First-principles data

ZrSSe on Mo0.25W0.75Se2 / HSE06 with r²SCAN's spin-orbit shift / calculated band gap of Mo0.25W0.75Se2: 1.74 eV / calculated band gap of ZrSSe: 1.38 eV
PbBi2Te4/SnS2 heterobilayer / HSE06 with r²SCAN's spin-orbit shift / calculated band gap of SnS2: 2.46 eV
MgAl2Se4/MoTe2 heterobilayer / HSE06 with r²SCAN's spin-orbit shift / calculated band gap of MoTe2: 1.37 eV / calculated band gap of MgAl2Se4: 2.10 eV
SnS2/phosphorene heterobilayer / HSE06 with r²SCAN's spin-orbit shift (remark: unreliable, as it has next to no gap) / calculated band gap of phosphorene: 1.55 eV / calculated band gap of SnS2: 2.46 eV